GGA-PBEsol gives RhCu (space group R-3m) an electronic DOS in a window of about ±0.2 eV centered on the Fermi energy of 1.323 states/eV per atom, an average Fermi velocity of 3.513 10⁵ m/s, an unscreened plasma energy averaged over polarisation directions of 7.052 eV, an intraband plasma frequency ωp (E ∥ ab) of 7.534 eV, a Drude plasma energy ħω_p along the c axis of 5.973 eV and a ρ × λ (directional average) of 4.933 10⁻¹⁶ Ω m².
LDA (VWN) gives TiIrGe (space group F-43m, No. 216) an electronic DOS in a window of about ±0.2 eV centered on the Fermi energy of 1.542 states/eV per atom and an average Fermi velocity of 2.177 10⁵ m/s.
AM05 gives ZrAu (space group P4/nmm, No. 129) an electronic DOS in a window of about ±0.2 eV centered on the Fermi energy of 0.540 states/eV per atom and an average Fermi velocity of 4.693 10⁵ m/s.
GGA-PBEsol gives LaNi2Ga (space group P63/mmc, No. 194) an electronic DOS in a window of about ±0.2 eV centered on the Fermi energy of 0.740 states/eV per atom, a modulus of rigidity (Hill average) of 38.05 GPa, an E_Hill of 100.4 GPa, a C11 of 177.8 GPa, a C12 of 74.16 GPa and a C13 of 54.34 GPa.